With GGA-PBEsol, we obtain for HgSO4 (space group F-43m) (at 4 GPa) a calculated smallest direct gap of 2.244 eV. With rev-vdW-DF2, we obtain for Pd3P2S8 (space group P-3m1) a calculated smallest direct gap of 1.498 eV.